{"formula": "monoclinic HfWTi2O8 (hafnium tungsten titanium oxide)", "sg": "Pm, No. 6", "xc": "r²SCAN", "density of electronic states g(E) within roughly 0.4 eV on either side of the Fermi level [states/eV per atom]": 0.467}
{"formula": "orthorhombic ScBSb2", "sg": "Amm2, No. 38", "xc": "CHGNet 0.3.0 (machine-learned potential)", "cell volume per atom [Å^3/atom]": 22.0}